Simulation summary

ordered Rb₀.₂₅K₁.₇₅O (Imm2, No. 44); MACE-MPA-0 (machine-learned potential); shear modulus (Hill average) 9.11 GPa; Young's modulus (Hill average) 24.05 GPa; Poisson's ratio (Hill average) 0.320; longitudinal speed of sound in a polycrystal 4.010 km/s; transverse speed of sound in a polycrystal 2.065 km/s; elastic Debye temperature 228.4 K